First-principles data

ordered Hf0.5Zr0.5O2 (space group Pc), substitutional copper impurity at the hafnium site, polar orthorhombic phase, Hf and Zr in alternate (001) planes, charge -1, spin 1, about C1 symmetry, nucleus: O with 1 Cu at 2.01 Å, 1 Hf at 2.04 Å and 1 Zr at 2.16 Å, 2.01 Å from the atom with the most spin, mean of 2 alike; r²SCAN on HSE06 geometries (remark: in a test radical the isotropic part was over 25% off the all-electron value); Fermi contact hyperfine coupling a_iso of ¹⁷O -29.5 MHz; ¹⁷O dipolar hyperfine coupling T (A∥ = a_iso + 2T) -13.1 MHz
interstitial O at the asymmetric 53-degree grain boundary (12 -10 -2 3)/(-4 -6 10 13) in hcp Ru, rank 12 among 161 sites, lowest MLIP energy first, solute density 0.77 nm⁻²; r2SCAN (remark: it moved off that site as it relaxed); minimum O-Ru internuclear distance 2.00 Å; net Bader charge of the O solute atom -0.98 e; atomic volume of the O solute (Voronoi) 12.2 Å^3
elementary step MoO(NH2)* → MoO(NH)* + H* on β-Mo2N(001) (Mo/N termination); harmonic transition-state theory on r²SCAN+rVV10//rev-vdW-DF2 (remark: the same calculation in rev-vdW-DF2 missed its lab check on barriers; the program warned about an electronic state); 200 °C forward rate constant, log10(k/s⁻¹) 1.8; 300 °C forward rate constant, log10(k/s⁻¹) 3.8; 400 °C forward rate constant, log10(k/s⁻¹) 5.2; lg(k_rev/s⁻¹) at 300 °C, site-normalised, unit coverages 2.2
fluorine interstitial (F_i) in amorphous In-Ga oxide with In:Ga = 3:1, site occupied as fluoride at defect charge -1, F shared by two In cations 2.12 and 2.21 Å away, electron chemical potential at the CBM, ½F2 reference state; r2SCAN (remark: a learned potential made the glass; not checked against measurements; one site in one model); formation energy in charge state -1 -2.80 eV
an interstitial O2 molecule in amorphous InGaZnO4 (cooled at 3 K/ps), at a site beside a void where it rests at charge 0 as a triplet O2 molecule, with O bonded to no metal, and O bonded to no metal; DD-PBE0 (remark: a learned potential made the glass; not checked against measurements, and a related check on crystals missed; one site in one model; includes a lasting rearrangement of the glass); (0/2-) transition level below the conduction band 0.65 eV; (0/-) acceptor level below the conduction band 0.78 eV; (-/2-) double acceptor level below the conduction band 0.53 eV
wurtzite ZnO (space group P63mc), K on Zn's site, charge -1, atom: O with 3 Zn at 1.90 to 1.91 Å and 1 K at 2.42 Å, 2.4 Å from the defect; HSE06 ΔSCF on r²SCAN geometries (remark: such values missed their lab check); O 1s core-level binding energy shift from the defect-free crystal -1.26 eV
zirconium-doped Pca2_1 HfO2 (50% of cation sites) with the dopants filling neighbouring cation planes perpendicular to the polar c axis successively, homogeneous switching, Pca2_1 → Pbcm → Pca2_1 with O crossing the cation planes, stress-free Hf16Zr16O64 cell; HSE06 on r²SCAN+rVV10 geometries; calculated band-gap energy (at the transition state) 5.68 eV
Si–Ge oxidation by HO2⁻(aq) in SiGe modeled as the SiH2(GeH3)-GeH3 cluster, 3 more waters included explicitly, 1 mol dm⁻³ etchant, oxidation proceeds stepwise; DLPNO-CCSD(T)/CBS//B3LYP-D4 plus ωB97M-V/SMD solvation (remark: this method missed its lab check); G(reactant complex) − G(separated reactants) at 25 °C 22.9 kJ/mol; Gibbs free energy change at 25 °C from the separated reactants to transition state 1 (Si-O bond-forming step) 34.5 kJ/mol; ΔG of the adduct intermediate with respect to the separate reactants at 25 °C 17.2 kJ/mol; Gibbs free energy change from the free reactants to the second transition state (Ge–O bond forms as the Si–Ge and O–O bonds break) at 25 °C 44.7 kJ/mol; Gibbs energy ΔG of the post-reactive complex relative to the reactants at infinite separation (25 °C) -421.8 kJ/mol
hydroxylated m-ZrO2(-111) with 4.5 × 10¹⁴ bridging OH/cm², reaction Zr(NMe2)4 → Zr(NMe2)3* + NMe2* (Zr(NMe2)4 = tetrakis(dimethylamido)zirconium) at a full inhibitor layer of acetic acid (bound by AcOH + OH* → C2H3O2* + H2O; 4.5 per nm²), less one molecule per cell,, simulation cell cross-section 1.33 nm²; HSE06-D3(BJ)//r²SCAN+rVV10 (remark: not checked against measurements; from a constrained structure, not a true saddle); ETS relative to the separated reactants -0.17 eV; Ea from the adsorbed state 0.96 eV; inhibitor-induced shift in transition-state energy (inhibited minus uninhibited surface, each at its best site) 1.78 eV
gallium–technetium neutral-atom pair in isolation, ΔE = E_pair − ΣE_atom, lowest electronic state identified; scalar-relativistic CCSD(T) (remark: not checked against measurements); E_int at R = 0.7 Å 604.7 eV; E_int at R = 0.8 Å 359.8 eV; E_int at R = 0.9 Å 224.1 eV; E_int at R = 1 Å 142.5 eV; E_int at R = 1.1 Å 91.22 eV; E_int at R = 1.2 Å 58.77 eV
rutile GeO2 (space group P42/mnm), Ga on Ge's site next to a vacancy of O, charge +1, atom: Ga with 5 O at 1.83 to 1.93 Å, part of the defect; PBEsol ΔSCF on r²SCAN geometries (remark: such values missed their lab check, which had only other elements); Ga 2p core-level binding energy shift relative to substitutional Ga on the Ge site in charge state -1 1.18 eV
Zn(C2H5) adsorbed on the W (110) facet; rev-vdW-DF2 (remark: this method missed its lab check); formation energy E_f with respect to solid zinc and gaseous CH4 and H2 0.71 eV
COOH adspecies on the Al termination of CuAl2(001) (theta phase); rev-vdW-DF2; minimum bond length from adsorbed-species oxygen to surface aluminum 1.90 Å; minimum bond length from adsorbed-species carbon to surface aluminum 2.04 Å; maximum O-C bond length within the adsorbate 1.33 Å; oxygen–hydrogen bond length in the adsorbate 0.99 Å
diffusion of the Al vacancy along the coincidence interface of Al3Sc(111) with Ta-terminated WC-type TaN(0001), commensurate 1:4 interface supercell, rotated 0°, TaN strained -1.6%/-1.6%; RPBE (remark: the same calculation in r2SCAN missed its lab check; an idealized interface); defect segregation energy, E_seg, from the Al3Sc bulk to the boundary (negative for attraction) 0.29 eV
an isolated pair of neutral N and Sb atoms, lowest electronic state found, spin-unrestricted; scalar-relativistic r²SCAN; ⟨S²⟩ value at R = 1 Å 2.01; ⟨S²⟩ value at R = 1.1 Å 0.00; ⟨S²⟩ value at R = 1.2 Å 0.00; ⟨S²⟩ value at R = 1.3 Å 0.00; ⟨S²⟩ value at R = 1.4 Å 0.00; ⟨S²⟩ value at R = 1.5 Å 0.00
rutile tin dioxide, defect pair of a substitutional fluorine impurity at the oxygen site and a substitutional aluminum impurity at the tin site, charge-state-specific ground-state geometry; HSEsol (remark: not checked against measurements); minimum principal component of the elastic dipole tensor for q = 0 (positive = expansive) -16.0 eV; intermediate eigenvalue of the elastic dipole tensor in charge state 0 (positive for lattice expansion) -13.1 eV; P1 in the 0 charge state (elastic dipole principal values ordered P1 ≥ P2 ≥ P3, positive for dilatation of the crystal) -0.8 eV